| crystal | space group | theory | volume [Å³ per atom] |
|---|---|---|---|
| Co₃Pd | Imm2 | GGA-PBEsol | 11.6 |